DFT results

- Pd2YLa2 (#127): r2SCAN DOS at the Fermi level 0.98 per eV per atom
- Ni2Co (#12): r2SCAN DOS at the Fermi level 0.96 per eV per atom
- CrCoTe4 (#10): r²SCAN+rVV10 DOS at the Fermi level 0.50 per eV per atom
- Mn3VP6O24 (#146): r²SCAN+U DOS at the Fermi level 0.39 per eV per atom
- Sn3AsSe6 (#11): r²SCAN+rVV10 DOS at the Fermi level 0.32 per eV per atom
- Au3Sr6P (#14): r2SCAN DOS at the Fermi level 0.55 per eV per atom
- C14 Ni3Nb2Si: r2SCAN DOS at the Fermi level 0.59 per eV per atom
- Ga3Rh2Sc (#63): r2SCAN DOS at the Fermi level 0.37 per eV per atom